DFT results

r2SCAN meta-GGA run on Al4 As1 Ga2 N5 (space group Cm, #8), C_N (site 2 of 5), sublattice concentration 1/10 finished: DOS within ~0.4 eV of EF = 0.024 states/eV per atom
HSE06 hybrid DFT run on O1 Sc3 Zn1 (space group Pm-3m, #221), neutral Ar_i, calculated in a cell of 40 atoms finished: DOS within ~0.4 eV of EF = 0.401 states/eV per atom
HSE06 hybrid DFT run on Ga3 N2 P1 (space group P3m1, #156), Si_Ga (next to 1 N), sublattice concentration 1/12 finished: DOS within ~0.4 eV of EF = 0.103 states/eV per atom
r2SCAN meta-GGA run on Ir4 Nb3 Zn1 (space group P4/mmm, #123), Rh_Ir (next to 4 Ir and 8 Nb), sublattice concentration 1/16 finished: DOS within ~0.4 eV of EF = 0.743 states/eV per atom